Simulation summary

We ran HSE on a neutral Ta vacancy (15-fold site) in Ta4Rh3 (P6/mmm) (28-atom cell, Rh-rich) (remark: doubtful: it includes the strain energy of another functional's geometry) and found that its energy of formation is 3.4 eV.
When a neutral Vac_Sc center (13-fold site) in Sc3Rh2Ag (P4/mmm) (24-atom cell, from the pure elements) is calculated with r²SCAN (remark: doubtful), the energy of formation is 2.6 eV.
When a neutral Nb_Hf center (site 1 of 2) in Hf3Ta2NbC6 (P-1) (24-atom cell, from the pure elements) is calculated with r²SCAN+D3(BJ)-ATM (remark: doubtful: it includes the strain energy of another functional's geometry), the energy of formation is 1.1 eV.
We ran MS2 on a neutral Vac_F center in Mg2PbF6 (P-31m) (27-atom cell, from the pure elements) (remark: doubtful: it includes the strain energy of another functional's geometry) and found that its energy of formation is 6.0 eV.
We ran GGA-PBEsol on a neutral Vac_Ca center in Rb2CaZn2Se4 (C2/m) (36-atom cell, from the pure elements) and found that its energy of formation is 6.2 eV.
We ran MACE-MPA-0 (machine-learned potential) on a neutral Vac_W center (next to 6 Te) in W3Se2Te4 (P-6m2) (36-atom cell, from the pure elements) (remark: doubtful: it includes the strain energy of another functional's geometry) and found that its energy of formation is 1.8 eV.
We ran r²SCAN+rVV10 on a neutral O_i center in FeAs2O (Pmc21) (32-atom cell, from the pure elements) and found that its energy of formation is -2.0 eV.
We ran r²SCAN+D3(BJ)-ATM on a neutral Vac_Br center (23-fold site) in Sr7H12Br2 (P-6) (63-atom cell, from the pure elements) (remark: doubtful: a label or description may not fit the structure that was computed) and found that its energy of formation is 4.6 eV.